Computed values

PBE+D3 gives the (100) orthorhombic Cu2GeSe3 surface [Imm2, orthorhombic] (8.0 Å thick film) (remark: doubtful: it includes the strain energy of another functional's geometry) a γ_surf of 0.64 J/m^2. LAK gives the (11-20) ordered Hg0.5Zn0.5Se0.5Te0.5 surface [P3m1, trigonal] (8.6 Å thick film) (remark: doubtful: it includes the strain energy of another functional's geometry) a γ_surf of 0.20 J/m^2. PBE+D3(BJ) predicts that the (11-20) ordered AlP0.5As0.25Sb0.25 surface [R3m, rhombohedral] (10.0 Å thick film) (remark: doubtful: it includes the strain energy of another functional's geometry) has a γ_surf of 0.87 J/m^2. RPBE gives the (100) surface of SnGeO4 [Cmmm] (13.1 Å film) (remark: doubtful: it includes the strain energy of another functional's geometry) a γ_surf of 0.75 J/m^2. DFT-LDA gives the (11-20) ordered CuIn0.5Al0.5Se2 surface [P-3m1, trigonal] (9.9 Å thick film) (remark: doubtful: it includes the strain energy of another functional's geometry) a γ_surf of 0.34 J/m^2. DFT (PBE) gives the (110) Zr2CN surface [P4/mmm, tetragonal] (9.3 Å thick film) a γ_surf of 1.41 J/m^2. DFT (PBE) predicts that the (11-20) PbSnSeTe surface [R3m, rhombohedral] (4.4 Å thick film) (remark: doubtful: it includes the strain energy of another functional's geometry) has a γ_surf of 0.14 J/m^2. DFT (PBEsol) gives a (010) slab of Au-Ag compound Au3Ag [C2/m, monoclinic] (8.6 Å thick film) a γ_surf of 1.21 J/m^2. PET-OMat-S (machine-learned potential) gives a (010) slab of Ni2InSb (nickel indium antimonide) [Pmn21, orthorhombic] (6.1 Å thick film) a γ_surf of 0.80 J/m^2. DFT (PBEsol) gives the (110) zinc-blende GaP surface [F-43m, cubic] (7.8 Å thick film) a γ_surf of 0.86 J/m^2. When it is measured, the surface energy is 1.5 J/m² (single crystal, (110) face, indentation bend fracture). MACE-MPA-0+D3(BJ) (machine-learned potential) predicts that the (11-20) surface of MgS2 [R-3m] (3.9 Å film) has a γ_surf of 0.74 J/m^2. DFT (PBEsol) predicts that the (001) MnP-type IrSi surface (6.3 Å thick film) has a γ_surf of 2.42 J/m^2. vdW-DF-cx predicts that a (001) slab of Pd-Ni compound PdNi [Pmmn, orthorhombic] (10.8 Å thick film) (remark: doubtful: it includes the strain energy of another functional's geometry) has a γ_surf of 2.22 J/m^2. SevenNet-l3i5 (machine-learned potential) gives the (100) K2PbPCl surface [Cmmm, orthorhombic] (6.5 Å thick film) a γ_surf of 0.06 J/m^2. MS2 predicts that a (10-10) slab of MnNiTe2 (manganese nickel telluride) [P-3m1, trigonal] (6.9 Å thick film) (remark: doubtful: it includes the strain energy of another functional's geometry) has a γ_surf of 0.45 J/m^2. PET-OMAD-S (machine-learned potential) predicts that the (010) Hf2V2CN3 surface [C2/m, monoclinic] (6.1 Å thick film) has a γ_surf of 2.56 J/m^2. MACE-MPA-0 (machine-learned potential) gives a (010) slab of Ta-Mo compound Ta2Mo3 [Fmmm, orthorhombic] (9.2 Å thick film) a γ_surf of 2.62 J/m^2. PET-OMat-S (machine-learned potential) predicts that a (111) slab of Cs2SnI6 (cesium tin iodide) [Fm-3m, cubic] (7.0 Å thick film) has a γ_surf of 0.02 J/m^2. DFT-LDA predicts that the (100) surface of MgZnF4 [Cmmm] (6.5 Å film) has a γ_surf of 0.66 J/m^2. DFT (PBE) predicts that the (110) surface of InGa [Pm-3m] (10.0 Å film) (remark: doubtful: it includes the strain energy of another functional's geometry) has a γ_surf of 0.30 J/m^2. PET-OMAD-S (machine-learned potential) gives the (11-20) hexagonal CdSe surface (6.4 Å thick film) a γ_surf of 0.33 J/m^2. DFT (PBEsol) predicts that the (111) α′-Ag3In surface [Pm-3m, cubic] (4.8 Å thick film) has a γ_surf of 0.77 J/m^2. DFT (PBE) predicts that the (100) surface of MoAs2 [C2/m] (15.8 Å film) (remark: doubtful: it includes the strain energy of another functional's geometry) has a γ_surf of 1.07 J/m^2. DFT (r2SCAN) gives a (10-10) slab of ZrN (zirconium nitride) [P63/mmc, hexagonal] (11.0 Å thick film) (remark: doubtful: it includes the strain energy of another functional's geometry) a γ_surf of 1.68 J/m^2.